According to vdW-DF-cx, a neutral Mo-on-S antisite defect in WMoSSe3 (space group Pmn2_1) (24-atom cell) has a net spin moment of the cell of 2 μB and a largest spin moment on one atom of 1.743 μB.